Simulation summary

## La2C [P-3m1]
r2SCAN meta-GGA results
near-Fermi-level density of states (DOS, window half-width ≈ 0.2 eV): 0.650 states/eV per atom
average electron speed at the Fermi level: 3.462 10⁵ m/s
Drude plasma energy ħω_p averaged over directions: 2.960 eV
intraband plasma energy for polarisation parallel to the basal plane: 3.080 eV
Drude ħω_p (c-axis component): 2.706 eV
(ρλ)_avg over directions: 24.47 10⁻¹⁶ Ω m²